First-principles data

a free-standing (001) film of 6 cation layers cut from monoclinic (P21/c) ZrO2, 2×1 cell, bare, doped with 1 Ba for Zr and 1 O vacancy per 54 Å² cell, dopants in the second cation layer | r2SCAN+rVV10 (remark: not checked against measurements; includes a lasting rearrangement of the host) | average effective coordination number of Ba: 7.2 | ⟨d_bond⟩ of Ba: 2.633 Å | average net Bader charge per Ba atom: 1.59 e | minimum distance between Ba and the oxygen vacancy: 1.82 Å | average change in the vectors between bonded atoms far from any dopant: 0.03 Å